Calculations on monoclinic BLiO2 (spin-unpolarized) with r2SCAN meta-GGA yield a ρ_calc of 2.24 g cm⁻³ and a cohesive energy of the solid of 5.91 eV per atom. Measurements on BLiO2 (P21/c) find a density of 2.18 g/cm³.